DFT results

- trigonal ordered Ga₀.₂₅Al₀.₇₅P₀.₂₅As₀.₇₅ (P3m1), neutral Al-site vacancy (V_Al) (next to 4 As), 32-atom supercell, referenced to the pure elements: DFT-PBEsol (remark: doubtful) formation enthalpy 3.65 eV
- orthorhombic Hf₅Co₂Sb (Fmmm), neutral Hf-on-Co antisite defect (Hf_Co), 32-atom supercell, referenced to the pure elements: MACE-MPA-0 (machine-learned potential) formation enthalpy 2.57 eV
- CsRbLi2Se2 (P4mm), neutral Se vacancy (site 1 of 2), 48-atom cell, from the pure elements: DFT-PBEsol formation enthalpy 4.36 eV
- triclinic MgPd₄As₂ (P1), neutral interstitial Pd (Pdᵢ), 28-atom supercell, referenced to the pure elements: hybrid DFT (HSE06) (remark: doubtful: it includes the strain energy of another functional's geometry) formation enthalpy 0.04 eV
- tetragonal ZrTi₅C₆ (P4/mmm), neutral Ti-site vacancy (V_Ti) (site 2 of 3), 48-atom supercell, referenced to the pure elements: SevenNet-0 (machine-learned potential) formation enthalpy 7.35 eV
- hexagonal BaPdP (P6̄m2), neutral Ba-site vacancy (V_Ba), 24-atom supercell, referenced to the pure elements: hybrid DFT (HSE06) (remark: doubtful: it includes the strain energy of another functional's geometry) formation enthalpy 4.50 eV
- hexagonal HfNb₂WN₄ (P6̄m2), neutral interstitial N (Nᵢ), 32-atom supercell, referenced to the pure elements: SOGGA11 formation enthalpy 3.18 eV
- tetragonal Al₂CO (P4̄m2), neutral O-site vacancy (V_O), 32-atom supercell, referenced to the pure elements: MS1 formation enthalpy 6.25 eV